First-principles data

## rhombohedral Sn3Se4 (R-3m, #166)
r²SCAN+rVV10 results
mean atoms-in-molecules (AIM) charge on Sn: 1.01 e
mean atoms-in-molecules (AIM) charge on Se: -0.75 e

## Ba6In5N (R-3c)
r2SCAN meta-GGA results
mean atoms-in-molecules (AIM) charge on Ba: 1.16 e
mean atoms-in-molecules (AIM) charge on In: -1.02 e
mean atoms-in-molecules (AIM) charge on N: -1.87 e

## rhombohedral Ba2RhIrZn6 (R-3m, #166)
r2SCAN meta-GGA results
mean atoms-in-molecules (AIM) charge on Ba: 1.28 e
mean atoms-in-molecules (AIM) charge on Rh: -1.11 e
mean atoms-in-molecules (AIM) charge on Ir: -1.39 e
mean atoms-in-molecules (AIM) charge on Zn: -0.01 e

## hexagonal Mg14FeSb (P-6m2, #187)
r2SCAN meta-GGA results
mean atoms-in-molecules (AIM) charge on Fe: -3.83 e
mean atoms-in-molecules (AIM) charge on Sb: -2.70 e